Computed values

HgPaI6 (C2/m) by r2SCAN+rVV10 => magnetisation μ0M 0.035 T
LaZr2Co9 (R-3m) by r2SCAN meta-GGA => magnetisation μ0M 0.80 T, spin polarization at EF -39 %
Ce2GdPt3Pb3 (Amm2) by r2SCAN meta-GGA => magnetisation μ0M 0.51 T, spin polarization at EF 29 %
AlCrUO6 (P-31c) by r2SCAN+U => magnetisation μ0M 0.36 T
USbS (P4/nmm) by r2SCAN meta-GGA => magnetisation μ0M 0.44 T, spin polarization at EF 73 %
RbCaMn2Cl8 (P-3) by r2SCAN+U+rVV10 => magnetisation μ0M 0.32 T, spin polarization at EF 100 %
NaPbNpBr6 (P-31c) by r2SCAN+rVV10 => magnetisation μ0M 0.15 T
ScHf2Ti3 (P-62m) by r2SCAN meta-GGA => magnetisation μ0M 0.001 T, spin polarization at EF 0.0 %
CrNi12Al3 (P4/mmm) by r2SCAN meta-GGA => magnetisation μ0M 0.038 T, spin polarization at EF -73 %
CsNaNpBr6 (P-31c) by r2SCAN+U => magnetisation μ0M 0.090 T
Cd2Cr2O7 (P-1) by r2SCAN+U => magnetisation μ0M 0.17 T
CuMg2V2O8 (P2_1/c) by r2SCAN meta-GGA => magnetisation μ0M 0.082 T
Cu2SeBr3 (C2/m) by r2SCAN+rVV10 => magnetisation μ0M 0.041 T, spin polarization at EF -61 %
Am2AtBr3 (P6_3mc) by r2SCAN+rVV10 => magnetisation μ0M 0.73 T
Li6CrCl8 (I4/mmm) by r2SCAN+U => magnetisation μ0M 0.17 T
Ba6InGa2 (Immm) by r2SCAN meta-GGA => magnetisation μ0M 0.029 T, spin polarization at EF 23 %
NaCoCrF6 (P-31c) by r2SCAN+U => magnetisation μ0M 0.62 T
V5Mn4Fe (P4/mmm) by r2SCAN meta-GGA => magnetisation μ0M 0.15 T, spin polarization at EF 3 %
Y2CuFeO6 (P2_1/c) by r2SCAN+U => magnetisation μ0M 0.31 T
KBr2Cl6 (C2/c) by r2SCAN+rVV10 => magnetisation μ0M 0.045 T, spin polarization at EF -79 %
Mn2Pt5In (Pbam) by r2SCAN meta-GGA => magnetisation μ0M 0.87 T, spin polarization at EF 34 %
K2CuUCl8 (P2/m) by r2SCAN+U => magnetisation μ0M 0.030 T
CsIn2PuCl6 (P1) by r2SCAN+rVV10 => magnetisation μ0M 0.18 T
FeCo7Ni4 (P-1) by r2SCAN meta-GGA => magnetisation μ0M 1.69 T, spin polarization at EF -62 %
Fe2Ni9Pd (P4/mmm) by r2SCAN meta-GGA => magnetisation μ0M 1.13 T, spin polarization at EF -60 %
Tl5Pu3O12 (P-62m) by r2SCAN+U => magnetisation μ0M 0.16 T, spin polarization at EF 100 %
Ba2CrF6 (Cmce) by r2SCAN+U => magnetisation μ0M 0.33 T
VPd5Pt6 (Immm) by r2SCAN meta-GGA => magnetisation μ0M 0.010 T, spin polarization at EF 11 %
CrSI (Pmmn) by r2SCAN+rVV10 => magnetisation μ0M 0.46 T
GaW4S8 (F-43m) by r2SCAN meta-GGA => magnetisation μ0M 0.050 T, spin polarization at EF -97 %
FeHC5O4 (C2/m) by r2SCAN meta-GGA => magnetisation μ0M 0.42 T, spin polarization at EF -100 %
C14H16N2NiO6 (P2_1/c) by r2SCAN+rVV10 => magnetisation μ0M 0.071 T